DFT results

compound	case	functional	remark	shortest bond from adsorbate Ru to surface Ta [Å]
tricarbonyl(2,3-dimethylbutadiene)ruthenium adsorbed on bare θ-TaN(0001), ending in Ta	adsorbed as the whole molecule, 1.12 per square nanometre	rev-vdW-DF2	the surface is metastable, as it has a lower form	2.81